Calculated properties

Within r²SCAN+rVV10, the (001) surface of Mg2HgZn2Se5 [I-4m2] (ending in half a plane of Hg over Se) is found to have a surface formation energy of 0.34 J m⁻².

a (110)-oriented cubic tin dioxide surface [Pa-3, no. 205] (top layer O, then Sn2O2) was studied in DFT (r2SCAN), where its surface formation energy equals 1.69 J m⁻².

The (111) surface of Sc2CrF8 [C2/m] (ending in F over F and F) was studied in r²SCAN+U, where its surface formation energy equals 0.28 J m⁻².

a (011)-oriented GdCsSiS4 surface [P212121, no. 19] (top layer half a plane of S, then half a plane of Gd, S, Si, half a plane of S and S) was studied in r²SCAN+rVV10, where its surface formation energy equals 0.39 J m⁻².

a (101)-oriented BiAsS3 surface [Pnma, no. 62] (top layer S, then AsS and S) was studied in r²SCAN+rVV10, where its surface formation energy equals 0.34 J m⁻².

a (100)-oriented BaCuSe2O6 surface [C2/c, no. 15] (top layer O, then Se) was studied in DFT (r2SCAN), where its surface formation energy equals 0.19 J m⁻².

a (111)-oriented PtFe3 surface [Fm-3m, no. 225] (top layer half a plane of Fe, then Fe and Pt) was studied in DFT (r2SCAN), where its surface formation energy equals 2.19 J m⁻².

Within DFT (r2SCAN), a (0001)-oriented lanthanum fluoride selenide surface [P63/mmc, no. 194] (top layer half a plane of Se, then LaF) is found to have a surface formation energy of 0.88 J m⁻².

Within DFT (r2SCAN), the (10-10) surface of La5Sn3C [P63/mcm] (ending in Sn over La) is found to have a surface formation energy of 0.93 J m⁻².

Within DFT (r2SCAN), a (100)-oriented tantalum pentoxide surface [C2/m, no. 12] (top layer O, then TaO) is found to have a surface formation energy of 0.83 J m⁻².

a (001)-oriented PdSiS3 surface [C2/m, no. 12] (top layer S, then Si) was studied in r²SCAN+rVV10, where its surface formation energy equals 0.15 J m⁻².

Within DFT (r2SCAN), the (111) surface of Pd2Si [P4/nmm] (ending in Si over Pd) is found to have a surface formation energy of 1.26 J m⁻².

a (001)-oriented copper selenophosphate surface [I-42m, no. 121] (top layer half a plane of Cu, then 2 Se) was studied in DFT (r2SCAN), where its surface formation energy equals 0.40 J m⁻².

Experimentally, TiO2 (rutile, P42/mnm) has a mean surface energy of 2.2 J/m² (calorimetry). The (100) surface of ramsdellite TiO2 [Pnma] (ending in O over Ti) was studied in DFT (r2SCAN), where its surface formation energy equals 0.65 J m⁻².

Within DFT (r2SCAN), a (010)-oriented ZnMgLa2S5 surface [Cmc21, no. 36] (top layer S, then Mg) is found to have a surface formation energy of 0.54 J m⁻².

Within DFT (r2SCAN), the (11-22) surface of SrSiTeO6 [P312] (ending in O over O) is found to have a surface formation energy of 1.05 J m⁻².

Within r²SCAN+U, a (01-12)-oriented cobalt hexafluorozirconate surface [R-3m, no. 166] (top layer half a plane of F, then CoZrF4) is found to have a surface formation energy of 0.37 J m⁻².

Within r²SCAN+rVV10, the (110) surface of In2GeSe [I-42d] (ending in In over GeSe) is found to have a surface formation energy of 0.60 J m⁻².

a (11-20)-oriented rhombohedral lanthanum ferrite surface (top layer 2 O, then O) was studied in r²SCAN+U, where its surface formation energy equals 1.16 J m⁻².

Within r²SCAN+U, a (11-20)-oriented nickel stannate surface [R3c, no. 161] (top layer O, then 2 O) is found to have a surface formation energy of 1.78 J m⁻².

Within DFT (r2SCAN), a (11-20)-oriented Ga2Rh3Sc surface [P-3m1, no. 164] (top layer Ga2Rh3Sc, then Ga2Rh3Sc) is found to have a surface formation energy of 1.67 J m⁻².

a (100)-oriented orthorhombic molybdenum digermanide surface (top layer Ge, then Ge and 2 Mo) was studied in DFT (r2SCAN), where its surface formation energy equals 1.92 J m⁻².

Within DFT (r2SCAN), a (0001)-oriented Al4AuCaGe2 surface [R-3m, no. 166] (top layer half a plane of Ca, then Ge) is found to have a surface formation energy of 1.02 J m⁻².

Within r²SCAN+U, a (101)-oriented beta-VBaSi2O7 surface (top layer O, then O and V) is found to have a surface formation energy of 0.90 J m⁻².

Within DFT (r2SCAN), the (0001) surface of ErMg2 [P63/mmc] (ending in half a plane of Mg over Er) is found to have a surface formation energy of 1.10 J m⁻².

The (10-10) surface of NdZnSn [P63/mmc] (ending in 0.5 Nd (out of 2 Nd) over Zn (out of ZnSn), Sn (out of ZnSn), 1.5 Nd (out of 2 Nd) and ZnSn) was studied in DFT (r2SCAN), where its surface formation energy equals 1.36 J m⁻².

Within DFT (r2SCAN), a (112)-oriented AgSmAs2 surface [P4/nmm, no. 129] (top layer As, then Sm) is found to have a surface formation energy of 0.86 J m⁻².

Within DFT (r2SCAN), the (103) surface of LaNi2Si2 [I4/mmm] (ending in Ni over Si) is found to have a surface formation energy of 1.24 J m⁻².

The (0001) surface of theta-Ni2Si [P63/mmc] (ending in half a plane of Ni over NiSi) was studied in DFT (r2SCAN), where its surface formation energy equals 2.01 J m⁻².

Within DFT (r2SCAN), the (100) surface of Sr2FeMoO6 [I4/m] (ending in half a plane of O over half a plane of O and Sr2FeMoO2) is found to have a surface formation energy of 1.09 J m⁻².

a (001)-oriented rubidium cadmium bromide surface [Pnma, no. 62] (top layer Br, then Rb) was studied in r²SCAN+rVV10, where its surface formation energy equals 0.30 J m⁻².

a (10-10)-oriented SnRhZr surface [P-62m, no. 189] (top layer Zr, then Rh) was studied in DFT (r2SCAN), where its surface formation energy equals 1.69 J m⁻².